First-principles data

At the DFT-PBEsol level, ordered SnSe₀.₅S₀.₅ (I4₁/amd, #141) shows a crystallographic density D_x of 5.781 g/cm³, a nearest-neighbor distance averaged over all atoms of 2.868 angstrom, a unit-cell parameter a of 5.854 angstrom, a c of 11.69 angstrom and a mean Sn-site bond distance (CN = 10) of 3.389 angstrom.
At the DFT-PBEsol level, Ta₂FeZn₃ (R3̄m, #166) (remark: not the ground state) shows a crystallographic density D_x of 12.24 g/cm³, a nearest-neighbor distance averaged over all atoms of 2.586 angstrom, a unit-cell parameter a of 4.886 angstrom, a c of 12.09 angstrom and a mean Ta-site bond distance (CN = 16) of 2.906 angstrom.
At the HSE06+D3 level, NaAlP₂Se₃S₃ (P1, #1) shows a crystallographic density D_x of 3.230 g/cm³, a nearest-neighbor distance averaged over all atoms of 2.199 angstrom, a unit-cell parameter a of 6.217 angstrom, a lattice parameter b of 6.233 angstrom, a c of 7.059 angstrom and an average nearest-neighbor distance for selenium atoms of 2.191 angstrom.
According to DFT-HSE06, CuAl₂AsS₂ (I4̄m2, #119) has a crystallographic density D_x of 3.544 g/cm³, a nearest-neighbor distance averaged over all atoms of 2.330 angstrom, a unit-cell parameter a of 3.841 angstrom, a c of 16.30 angstrom and a mean Al-site bond distance (CN = 4) of 2.360 angstrom.
According to DFT-PBEsol, MnO (Cmc2₁, #36) has a crystallographic density D_x of 4.921 g/cm³, a nearest-neighbor distance averaged over all atoms of 1.975 angstrom, a unit-cell parameter a of 3.306 angstrom, a lattice parameter b of 5.302 angstrom, a c of 5.463 angstrom and a mean Mn-site bond distance (CN = 4) of 1.988 angstrom. In experiments on MnO (manganosite, Fm-3m), the density is 5.365 g/cm³ (from cell volume).
At the DFT-r2SCAN level, Mn₃Al₂Sn (P3̄m1, #164) shows a crystallographic density D_x of 6.151 g/cm³, a nearest-neighbor distance averaged over all atoms of 2.626 angstrom, a unit-cell parameter a of 4.374 angstrom, a c of 5.500 angstrom and a mean radius of the first coordination shell around the manganese site of 2.848 angstrom.
At the DFT-HSE06 level, SrCu₂S₂ (P3̄m1, #164) shows a crystallographic density D_x of 4.899 g/cm³, a nearest-neighbor distance averaged over all atoms of 2.510 angstrom, a unit-cell parameter a of 4.018 angstrom, a c of 6.759 angstrom and a mean Sr-site bond distance (CN = 6) of 2.947 angstrom.
At the DFT-r2SCAN level, LaBiV₂O₈ (I4̄m2, #119) shows a crystallographic density D_x of 5.403 g/cm³, a nearest-neighbor distance averaged over all atoms of 1.836 angstrom, a unit-cell parameter a of 7.389 angstrom, a c of 6.505 angstrom, a mean nearest-neighbour (NN) distance of bismuth for a coordination number of 8 of 2.468 angstrom and a mean nearest-neighbour (NN) distance of lanthanum for a coordination number of 8 of 2.494 angstrom.
At the DFT-r2SCAN level, Sn₃S₂Se (Cmcm, #63) shows a crystallographic density D_x of 5.259 g/cm³, a nearest-neighbor distance averaged over all atoms of 2.685 angstrom, a unit-cell parameter a of 5.924 angstrom, a c of 5.905 angstrom and a mean Sn-site bond distance (CN = 6) of 2.980 angstrom.
According to DFT-r2SCAN, ordered Ti₀.₅Zr₀.₅VN₂ (P3m1, #156) has a crystallographic density D_x of 5.380 g/cm³, a nearest-neighbor distance averaged over all atoms of 1.992 angstrom, a unit-cell parameter a of 3.530 angstrom, a c of 8.496 angstrom and a mean Zr-site bond distance (CN = 5) of 2.113 angstrom.
At the DFT-r2SCAN level, Cs3Tl2InO6 (C2/m) shows a crystallographic density D_x of 7.891 g/cm³, a nearest-neighbor distance averaged over all atoms of 2.452 angstrom, a unit-cell parameter a of 6.072 angstrom, a lattice parameter b of 10.52 angstrom, a c of 7.004 angstrom and a conventional unit cell angle β of 106.8 deg.
At the r²SCAN+D3(BJ) level, ordered Al₀.₅Ga₀.₅Se₂ (P1, #1) shows a crystallographic density D_x of 4.421 g/cm³, a nearest-neighbor distance averaged over all atoms of 2.364 angstrom, a mean nearest-neighbour (NN) distance of gallium for a coordination number of 4 of 2.437 angstrom and a mean nearest-neighbour (NN) distance of aluminum for a coordination number of 4 of 2.418 angstrom.
According to rVV10, ordered Sn₀.₆Ge₀.₄Te₂ (P3̄m1, #164) has a crystallographic density D_x of 6.243 g/cm³, a nearest-neighbor distance averaged over all atoms of 3.061 angstrom, a unit-cell parameter a of 4.422 angstrom and a mean radius of the first coordination shell around the tellurium site of 3.096 angstrom.
At the DFT-PBEsol level, Ag₃TaS₂Te₂ (C2, #5) shows a crystallographic density D_x of 6.547 g/cm³, a nearest-neighbor distance averaged over all atoms of 2.441 angstrom, a unit-cell parameter a of 13.05 angstrom, a lattice parameter b of 5.942 angstrom, a c of 5.961 angstrom and a conventional unit cell angle β of 115.3 deg.
According to DFT-r2SCAN, HfZrPd4 (F-43m) has a crystallographic density D_x of 11.24 g/cm³, a nearest-neighbor distance averaged over all atoms of 2.779 angstrom, a unit-cell parameter a of 7.434 angstrom and a mean Pd-site bond distance (CN = 6) of 2.628 angstrom.
At the r²SCAN+rVV10 level, PbZn2SeTe2 (P3m1) shows a crystallographic density D_x of 7.507 g/cm³, a nearest-neighbor distance averaged over all atoms of 2.830 angstrom, a unit-cell parameter a of 4.094 angstrom, a c of 10.24 angstrom and a mean radius of the first coordination shell around the zinc site of 2.812 angstrom.